Calculated properties

[GGA-PBEsol] monoclinic In6S7 (P21/m), (010) biaxial strain, ε = -1.5%: E_strain = 2.934 meV atom⁻¹, mean biaxial stress (tension positive) = -1.307 GPa
[PET-OMAD-S (machine-learned potential)] orthorhombic Zr4N3 (Cmmm), (001) biaxial strain, ε = +2.4%: E_strain = 16.95 meV atom⁻¹, mean biaxial stress (tension positive) = 8.352 GPa
[r²SCAN+D3(BJ)] tetragonal Ta2Se (P4/nmm), (001) biaxial strain, ε = -2% (remark: doubtful): E_strain = 17.30 meV atom⁻¹
[PET-OMAD-S (machine-learned potential)] cubic RuPtP (F-43m), (110) biaxial strain, ε = -0.5%: E_strain = 0.706 meV atom⁻¹, mean biaxial stress (tension positive) = -1.626 GPa
[r²SCAN] orthorhombic Sc6IrCo5 (Cmmm), uniaxial strain ε = +3% along [001] (remark: doubtful): E_strain = 7.436 meV atom⁻¹, uniaxial normal stress (compression negative) = 4.917 GPa
[HSE] SC16 GaAs, (001) biaxial strain, ε = +1.6%: E_strain = 4.771 meV atom⁻¹, mean biaxial stress (tension positive) = 2.239 GPa
[r²SCAN+rVV10] ZrHfSe2Te2 (P2/m), +1.5% uniaxial strain along [100]: E_strain = 0.583 meV atom⁻¹, uniaxial normal stress (compression negative) = 0.438 GPa
[MACE-MPA-0 (machine-learned potential)] IrMn (P4/mmm), +2.4% shear strain between [110] and [001]: E_strain = 3.983 meV atom⁻¹, shear stress component = 3.889 GPa
[r²SCAN] hexagonal LuAu2 (P6/mmm), uniaxial strain ε = +3.6% along [0001] (remark: doubtful): E_strain = 7.944 meV atom⁻¹
[PET-OMAD-S (machine-learned potential)] SrCa3Ru2Ga2 (Cm), +3.38% shear strain between [010] and [100]: E_strain = 1.889 meV atom⁻¹, shear stress component = 0.590 GPa
[r²SCAN] monoclinic NbP2 (C2/m), (010)-plane biaxial strain: -3%, cell clamped out of plane: E_strain = 43.28 meV atom⁻¹, mean biaxial stress (tension positive) = -15.32 GPa
[rigid-ion Morse (force field)] ilmenite-type ZnSnO3 (R-3), uniaxial strain ε = -2% along [0001]: E_strain = 2.876 meV atom⁻¹, uniaxial normal stress (compression negative) = -4.135 GPa
[MEAM (force field)] rhombohedral Fe7Cr6 (R-3m), (0001) biaxial strain, ε = +2%: E_strain = 9.030 meV atom⁻¹, mean biaxial stress (tension positive) = 5.742 GPa
[PET-OMAD-S (machine-learned potential)] Y2Mn2Ga2B (C2/m), +1% biaxial strain in the (100) plane: E_strain = 1.870 meV atom⁻¹, mean biaxial stress (tension positive) = 1.708 GPa
[r²SCAN] tetragonal Nb7Mo (P4/mmm), (110)-plane biaxial strain: +1.5%, cell clamped out of plane (remark: doubtful): E_strain = 9.656 meV atom⁻¹
[GGA-PBEsol] monoclinic SnGeSe2 (C2/m), uniaxial strain ε = +1% along [0001]: E_strain = 0.489 meV atom⁻¹, uniaxial normal stress (compression negative) = 0.689 GPa